Simulation summary

| crystal | system | theory | remark | saturation coverage (until sites run out or further molecules gain over 0.6 eV less than the first) [molecules per nm²] |
|---|---|---|---|---|
| SiOCH, modeled as methylated amorphous SiO₂ with 2.8 Si-CH₃ and 1.4 OH per nm² | inhibitor layer of trichloro(propyl)silane (bound by Si(nPr)Cl3 + H* → SiC3H7Cl2* + HCl), cell footprint 1.45 nm² | optB88-vdW//r2SCAN+rVV10 | r2SCAN+rVV10 missed its lab check on layers' densities and losses; another form might fill its gaps; one patch of a glass that a learned potential made; the slab may have a lower form; this layer may not form | 0.7 |